Formula  Symmetry  System  Theory  Remark  Result
regular Si-O bond near the interface of SiO2 on the polar faces of 4H-SiC  -  0.1 Å into the amorphous SiO2 from interface 1, the Si face, (0001), of 4H-SiC against SiO2, total charge 0, reaction: Si-O + H2O → Si-OH + H-O  hybrid DFT (HSE06)  one path at one site in one model; the bonds that change differ from those named; not checked against measurements  energy of the initial state relative to the neutral site alone and H2O in the gas -2.62 eV; energy of the transition state relative to the neutral site alone and H2O in the gas 2.53 eV; energy of the final state relative to the neutral site alone and H2O in the gas 2.35 eV
bare Rh(111)  -  reaction NMe2* + H* → HNMe2 (ligand's removal by adsorbed hydrogen; following HNMe2 → NMe2* + H*), 0.99 nm² cell  RPBE//r2SCAN+rVV10  not checked against measurements; a higher saddle may lie on the way; its electronic state is in doubt; r2SCAN+rVV10's magnetism here may be an artefact  activation barrier 0.93 eV; reverse barrier (from the adsorbed products) 1.30 eV; overall barrier (largest rise from any state to a later one, desorption included) 0.93 eV
cubic CdTe  F-43m  As_Te at the (111) CTB, rotation twin, q = -1  DFT (r2SCAN)  -  Bader charge of As (on the site nearest the fault plane) -0.74 e; distance from As to its nearest atom (on the site nearest the fault plane) 2.582 Å; Bader charge of As (far from the fault) -0.74 e; distance from As to its nearest atom (far from the fault) 2.58 Å
Cu (fcc) sigma-9 (221)[1-10] symmetric tilt boundary containing Mg  -  on the Cu site under the strongest compression, 1 solute/0.77 nm²  DFT (r2SCAN)  this method missed its lab check  segregation energy from a substitutional site in bulk Cu (negative if bound) 0.06 eV
cubic Y2O3  Ia-3  V_Y defect, charge +2, spin 3/2, on the Y site with 6 O at a mean 2.28 Å, about C2 symmetry, nucleus: Y with 6 O at 2.23 to 2.32 Å, 2.28 Å from the atom with the most spin, mean of 2 alike  hybrid DFT (HSE06)  the state is in doubt; the ground state is unsure; the isotropic part lacks core polarization  isotropic ⁸⁹Y hyperfine coupling a 1.67 MHz; axial ⁸⁹Y hyperfine coupling b (A∥ = a + 2b) -0.32 MHz
gaseous AsH2(OEt)  -  name: ethoxyarsine  ωB97X-D3(BJ)  -  Hirshfeld charge on the As atom 0.22 e; Hirshfeld charge on each lone H on the central As -0.03 e; Hirshfeld charge on the ethoxo ligand -0.17 e
Ru(0001), with a quarter layer of O in hcp hollows (2×2)  -  N atom (in C6H18HfN3; bonded to 2 C and Hf; one of 2 alike) of the adsorbed product of the step Hf(NMe2)4 → Hf(NMe2)3* + NMe2*, coverage 0.99 per nm²  r2SCAN on r2SCAN+rVV10 geometries  the product may have lower forms; the hole is probably overscreened in this small cell  Bader charge of N (with the core hole, counting its charge) -1.18 e; adsorbate's gain of Bader electrons with the core hole (which overstates the charge transfer) 0.62
CH3NH2 on Si-terminated C54-TiSi2(111)  -  -  detailed balance with unit sticking on r2SCAN+rVV10//rev-vdW-DF2  the same calculation in rev-vdW-DF2 missed its lab check on binding energies  log10 of the desorption rate constant in s⁻¹ (200 °C) 8.0; log10 of the desorption rate constant in s⁻¹ (300 °C) 9.5; log10 of the desorption rate constant in s⁻¹ (400 °C) 10.5
a-InGaZnO (In:Ga:Zn = 5:1:6)  -  O atom (bonded to 2 In and 1 Ga; 2.29 Å from the defect) at interstitial H (charge -1; as a hydroxyl; nearest metals In at 2.6 Å, In at 2.7 Å, In at 2.7 Å, Zn at 2.8 Å and Ga at 2.9 Å)  LAK on r2SCAN geometries  such values missed their lab check; a learned potential made the glass; metals trap two of the electrons, and in HSE06 such forms are almost never as stable as charge +1; includes a lasting rearrangement of the glass; the sign means little, as η is near 1  quadrupole coupling C_Q of ¹⁷O -4.80 MHz
gaseous SnO(OH)2⁻  -  doublet, anion of: dihydroxooxotin  ωB97X-D3(BJ)  -  zero-point energy 0.750 eV; lowest harmonic wavenumber 148 cm-1; highest harmonic wavenumber 3870 cm-1
interstitial Cl inside the layer in free-standing monolayer BiOCl  -  -  rev-vdW-DF2  the same atoms are lower as another defect; not checked against measurements  binding energy of the free neutral atom to the sheet (positive if bound) -3.22 eV
Ga DB backed by three N atoms near the interface of Si3N4 with the polar faces of GaN  -  0.6 Å into the GaN from interface 1, the Ga face, (0001), of GaN against Si3N4, total charge 0, reaction: among the atoms of Ga-H + HF, a step that breaks Ga-H, Ga-F, Si-F and N-H and forms Ga-F and H-H  DFT (r2SCAN)  one path at one site in one model; a more direct path may be much lower; not checked against measurements  energy of the transition state relative to the neutral passivated site alone and HF in the gas 0.74 eV
cubic Mo  Im-3m  interstitial O paired with Al substituting for Mo, supercell of 108 sites, d_pair = 1.77 Å, no host neighbors in common, CN(O–Mo) = 5  RPBE on rescaled r2SCAN geometries  not checked against measurements; the interaction reaches far, so further shells and periodic images may matter  binding energy (positive if they attract) 0.963 eV
F-covered α-cristobalite SiO2(101), 4.9 F per nm²  -  ligand transfer F* + Al(CH3)3 → CH3* + AlF(CH3)2, which hands CH3 to a top Si atom (originally bonded to 3 O and 1 F), 1.63 nm² supercell  r2SCAN+rVV10  -  zero-point correction to the activation barrier (from the adsorbed state) 0.03 eV; zero-point correction to the transition-state energy (relative to the separated reactants) 0.06 eV; zero-point correction to the adsorption energy before reaction 0.04 eV; zero-point correction to the reaction energy (from the separated reactants to the separated products) 0.04 eV
gaseous SnCp  -  name: (cyclopentadienyl)tin  PBE0-D3(BJ)//ωB97X-D3(BJ)  not checked against measurements  vertical ionization energy 5.81 eV; adiabatic ionization energy 5.15 eV; vertical electron affinity 0.40 eV; adiabatic electron affinity (the anion is rearranged) 0.86 eV; anion vertical detachment energy (the anion is rearranged) 1.23 eV
wurtzite Al0.75Sc0.25N with Y on 16.7% of the cation sites  -  (0001) film at +3% biaxial strain, one quasi-random Al28Sc12Y8N48 cell  r2SCAN+rVV10  -  effective coordination number of Al 3.9; mean bond length of Al 1.936 Å; effective coordination number of Y 4.4; mean bond length of Y 2.255 Å; effective coordination number of Sc 4.2; mean bond length of Sc 2.129 Å
CsCl-type RuSi(110) slab with Ru/Si termination and a CHC adsorbate layer  -  supercell area of 0.97 nm²  rev-vdW-DF2  the surface itself rearranges; at best metastable in rev-vdW-DF2  work function (9.3 per nm²) 3.94 eV; mean Bader charge per adsorbate (9.3 per nm²) -0.91 e
amorphous WO3 slab with a surface OH density of 4.1 per nm², modeling the native oxide on tungsten  -  reaction RuCp2 → Ru(C5H5)* + C5H5* (RuCp2 = bis(cyclopentadienyl)ruthenium), surface cell area 1.46 nm²  optB88-vdW//r2SCAN+rVV10  r2SCAN+rVV10 missed its lab check on barriers; from a constrained structure, not a true saddle; one patch of a glass that a learned potential made  activation barrier (from the adsorbed state) 3.55 eV; transition-state energy (relative to the separated reactants) 2.42 eV
gas-phase reaction Zr(SiCl3)Cl3 → ZrCl3 + SiCl3  -  -  PBE0-D3(BJ)  not checked against measurements  bond dissociation enthalpy at 298 K 232.5 kJ/mol; reaction entropy at 298 K and 1 bar 176 J/(mol K)
orthorhombic LuSi  Cmcm  V_Lu-V_Si divacancy  DFT (PBEsol)  not checked against measurements  binding energy (positive if they attract) (Si vacancy and Lu vacancy) 0.76 eV
pair of neutral B and Kr atoms in vacuum  -  lowest-lying state found, central collision (b = 0), energy in the centre-of-mass frame  scalar-relativistic PBE0  not checked against measurements  distance of closest approach (at 1000 eV) 0.3645 Å; distance of closest approach (at 3000 eV) 0.2177 Å
gas-phase dissociative ionization e⁻ + Mg(EtCp)2 → Mg(EtCp) + EtCp⁺ + 2 e⁻  -  -  B2GP-PLYP-D3(BJ)//ωB97X-D3(BJ)  not checked against measurements; a ground state's spin is unsure  thermochemical threshold energy at 0 K 11.26 eV
gaseous N2  -  name: nitrogen  PBE0-D3(BJ)//ωB97X-D3(BJ)  -  vertical ionization energy 15.75 eV; adiabatic ionization energy 15.73 eV
amorphous In-Ga-Zn oxide (In:Ga:Zn = 1:3:2)  -  In atom (bonded to 6 O; 3.77 Å from the defect) at an O vacancy holding one H (charge +1; as H on metal; the missing O was bonded to 1 In and 3 Ga; nearest metals Ga at 1.6 Å, Ga at 2.3 Å, In at 2.4 Å, Ga at 2.5 Å and Ga at 3.1 Å)  DFT (r2SCAN)  not checked against measurements; a learned potential made the glass; without the cell's charged background, about 0.2 eV higher per unit of positive charge; with the core hole its sign may differ  initial-state In 1s binding-energy shift (relative to its element's mean in the defect-free film) 0.38 eV; initial-state In 1s binding-energy shift (relative to the same atom without the defect) 0.20 eV